Simulation summary

| Compound | Space group | System | Theory | Remark | Result |
|---|---|---|---|---|---|
| Sn<sub>2</sub>SSe | P2<sub>1</sub>/c | - | TPSS | doubtful: it includes the strain energy of another functional's geometry | E − E(Pmn21 ordering) 1.374 meV/atom |
| Sr<sub>2</sub>HfTiO<sub>6</sub> | Amm2 | - | rVV10 | doubtful | conduction-band effective mass 2.10 m_0 |
| WMoRh3Al7 | P312 | - | r2SCAN | - | formation enthalpy -0.39 eV/atom |
| BeCl<sub>2</sub> | P-3m1 | +1.6% [1-100] uniaxial strain | GW (G0W0 from PBE) | - | computed minimum direct energy gap 8.516 eV |